Calculations on holes in MgAs2 (I4122) with r2SCAN+SOC yield a Seebeck coefficient at 900 K (doping 1e+18 per cm³) of 584 μV/K, a Seebeck coefficient at 900 K (doping 1e+19 per cm³) of 390 μV/K, a Seebeck coefficient at 900 K (doping 1e+20 per cm³) of 218 μV/K and a Seebeck coefficient at 900 K (doping 1e+21 per cm³) of 134 μV/K. Calculations on electrons in Al2CaAs2O7 (R32) with r2SCAN+SOC yield a Seebeck coefficient at 900 K (doping 1e+18 per cm³) of -736 μV/K, a Seebeck coefficient at 900 K (doping 1e+19 per cm³) of -537 μV/K, a Seebeck coefficient at 900 K (doping 1e+20 per cm³) of -339 μV/K and a Seebeck coefficient at 900 K (doping 1e+21 per cm³) of -140 μV/K. With r2SCAN+SOC, we obtain for electrons in Sr3V2O8 (strontium orthovanadate) (R-3m) a Seebeck coefficient at 900 K (doping 1e+18 per cm³) of -809 μV/K, a Seebeck coefficient at 900 K (doping 1e+19 per cm³) of -611 μV/K, a Seebeck coefficient at 900 K (doping 1e+20 per cm³) of -413 μV/K and a Seebeck coefficient at 900 K (doping 1e+21 per cm³) of -216 μV/K. Calculations on electrons in SrSeO4 (strontium selenate) (P21/c) with r2SCAN+SOC yield a Seebeck coefficient at 900 K (doping 1e+18 per cm³) of -560 μV/K, a Seebeck coefficient at 900 K (doping 1e+19 per cm³) of -363 μV/K and a Seebeck coefficient at 900 K (doping 1e+20 per cm³) of -178 μV/K. With r2SCAN+SOC, we obtain for holes in CdZnS2 (Pmc21) a Seebeck coefficient at 900 K (doping 1e+18 per cm³) of 722 μV/K, a Seebeck coefficient at 900 K (doping 1e+19 per cm³) of 524 μV/K, a Seebeck coefficient at 900 K (doping 1e+20 per cm³) of 331 μV/K and a Seebeck coefficient at 900 K (doping 1e+21 per cm³) of 159 μV/K. With HSE06+SOC, we obtain for holes in Al2Ru3Si3 (P-1) a Seebeck coefficient at 900 K (doping 1e+18 per cm³) of 346 μV/K, a Seebeck coefficient at 900 K (doping 1e+19 per cm³) of 364 μV/K, a Seebeck coefficient at 900 K (doping 1e+20 per cm³) of 212 μV/K and a Seebeck coefficient at 900 K (doping 1e+21 per cm³) of 77 μV/K. With HSE06+SOC, we obtain for electrons in Ag2TiF6 (silver hexafluorotitanate) (P42/mnm) (remark: The electrons are so heavy that they may hop rather than move in bands, which the calculation assumes) a Seebeck coefficient at 900 K (doping 1e+18 per cm³) of -838 μV/K, a Seebeck coefficient at 900 K (doping 1e+19 per cm³) of -640 μV/K, a Seebeck coefficient at 900 K (doping 1e+20 per cm³) of -441 μV/K and a Seebeck coefficient at 900 K (doping 1e+21 per cm³) of -244 μV/K. With r2SCAN+SOC, we obtain for electrons in EuGe2-type calcium disilicide (remark: The undoped crystal's own electrons and holes change the coefficient by 10 μV/K or more up to 10²¹ per cm³ at 300 K, up to 10²¹ at 600 K and up to 10²¹ at 900 K, and the second set's often at heavier doping and lower temperature too. Those values hang on the overlap, and on giving electrons and holes the same relaxation time. r2SCAN can close a real gap) a Seebeck coefficient at 900 K (doping 1e+18 per cm³) of -31 μV/K, a Seebeck coefficient at 900 K (doping 1e+19 per cm³) of -31 μV/K, a Seebeck coefficient at 900 K (doping 1e+20 per cm³) of -32 μV/K and a Seebeck coefficient at 900 K (doping 1e+21 per cm³) of -34 μV/K.